formula & symmetry & theory & result \\
\hline
Ag5PTe2S4 & Amm2 & DFT-r2SCAN & real permittivity ε′ at 633 nm 7.9; ε2 at 633 nm 7.3 \\
IrCoBaP2 & I-4m2 & DFT-r2SCAN & absorption cross section per unit volume of a small sphere in water from 400 to 700 nm 18 μm²/μm³; absorption cross section per unit volume of a small sphere in water from 700 to 1350 nm 8.2 μm²/μm³ \\
Ca3Fe4Mo6O24 & P-1 & r2SCAN+U & n(Fe 3d) per atom summed over filled states 6.1; centroid of the occupied Fe 3d PDOS (E_VBM = 0) -3.83 eV; n(Mo 4d) per atom summed over filled states 3.5; centroid of the occupied Mo 4d PDOS (E_VBM = 0) -6.13 eV; n(O 2p) per atom summed over filled states 4.9; centroid of the occupied O 2p PDOS (E_VBM = 0) -4.74 eV \\
Rb2SeOF4 & Cmcm & r2SCAN + SOC & spin-orbit-induced spin splitting in the valence band 0.00 meV; valence-band spin-splitting constant 0.00 eV Å; conduction-band spin splitting Δc 0.00 meV; coefficient α of the linear-in-k spin splitting in the conduction band 0.00 eV Å \\